Calculated properties

| Compound | Symmetry | Functional | Isotropic aggregate VS [km s⁻¹] | θD^el [K] |
|---|---|---|---|---|
| In3Al3As2PBi3 | Cm | PET-OMat-S+D3(BJ) (machine-learned potential) | 2.046 | 219.3 |